Al4GaN3As2 (P1) was studied in DFT-r2SCAN, where its ΔE_mix vs. C2 Ga5N3As2 and C2 Al5N3As2 equals 17.21 meV/atom.
Al2Ga3N3As2 (C2) was studied in DFT-PBEsol, where its ΔE_mix vs. C2 Ga5N3As2 and C2 Al5N3As2 equals 23.83 meV/atom and its directionally averaged hole effective mass (harmonic mean) equals 1.258 m₀.